monoclinic LiSr2TcN4 (space group P21/m) by r2SCAN meta-GGA -> mean Bader charge on lithium atoms 0.88 e, mean Bader charge on strontium atoms 1.52 e, mean Bader charge on technetium atoms 1.90 e, mean Bader charge on nitrogen atoms -1.46 e
monoclinic Cs2Sn2Te2Se (space group C2/m) by r2SCAN+rVV10 shifted to the HSE06 gap -> calculated onset–gap separation (E_onset − E_gap) 0.35 eV, threshold energy for direct absorption of 10 per micrometer 1.80 eV, direct absorption coefficient at 589 nm 31 per μm, ideal solar cell efficiency for a 0.5 μm thick absorber with direct absorption only 12.8 %
tetragonal ordered Zr0.5Ti0.5Zn (space group P4/mmm) by r2SCAN meta-GGA -> (ρλ)_max (worst transport axis) 63.6 ×10⁻¹⁶ Ω m²
cubic Y2AuIn (space group Fm-3m) by r2SCAN meta-GGA -> In 5p orbital occupancy per atom 2.7, occupied In 5p band center relative to the Fermi level -1.93 eV
SrPt2Be2 (space group Fddd) by r2SCAN meta-GGA -> atomic volume 17.4 A^3/atom
monoclinic NaHgGaBr4 (space group C2/m) by r2SCAN+rVV10 -> formation energy -0.98 eV atom⁻¹
monoclinic Cu2Au8Ga (space group C2/m) by r2SCAN meta-GGA -> copper electric field gradient (V_zz) -0.38 ×10²¹ V/m², η_Q(Cu) 0.73, magnitude of C_Q(Cu) 2.04 MHz, max. NQR freq. (Cu) 1.11 MHz, gallium electric field gradient (V_zz) -4.93 ×10²¹ V/m², η_Q(Ga) 0.35
Dy2Zn(SO4)2(TeO3)2 (space group P-1) by r2SCAN meta-GGA -> Te 5p orbital occupancy per atom 1.9, barycentre of the filled part of the Te 5p band referenced to the valence band edge E_v -3.87 eV, S 3p orbital occupancy per atom 1.2, barycentre of the filled part of the S 3p band referenced to the valence band edge E_v -6.61 eV, O 2p orbital occupancy per atom 4.9, barycentre of the filled part of the O 2p band referenced to the valence band edge E_v -2.87 eV
rhombohedral La2Mg16Al (space group R3m) by r2SCAN meta-GGA -> mean Bader charge on lanthanum atoms 1.13 e, mean Bader charge on aluminum atoms -2.30 e
cubic KBaHgBi (space group F-43m) by HSE06 hybrid DFT -> calculated lowest direct bandgap 1.34 eV, calculated SOC-corrected band gap 0.74 eV, calculated SOC-corrected minimum direct gap 0.76 eV
triclinic RbSnSeS2 (space group P-1) by r2SCAN+rVV10 -> minimum S–S interatomic distance 2.10 angstrom, Sn–S nearest-neighbor distance 2.43 angstrom, Sn–Se nearest-neighbor distance 2.54 angstrom, Rb–S nearest-neighbor distance 3.35 angstrom
tetragonal CrMn3Co4 (space group I4/mmm) by r2SCAN meta-GGA -> (ρλ)_max (worst transport axis) 32.1 ×10⁻¹⁶ Ω m², spin polarization of the current 49 %